the Br₅Cs₂MoO (100) surface [No. 107] (film thickness 11.2 Å) was studied in GGA-PBEsol, where its ionization energy equals 5.27 eV. Se_{Sb} in AsCdSbSr₂ [No. 36] (site fraction 1/6) was studied in GGA-PBEsol (remark: doubtful), where its substitutional energy equals -0.77 eV. The (100) surface of TaCo4Ga3 [I4/mmm] (10.2 Å film) was studied in HISS (remark: doubtful), where its work function equals 4.52 eV. the Cr₂Mn₃V₄ (112̄0) surface [No. 164] (film thickness 8.0 Å) was studied in r²SCAN, where its γ_surf equals 3.35 J m⁻².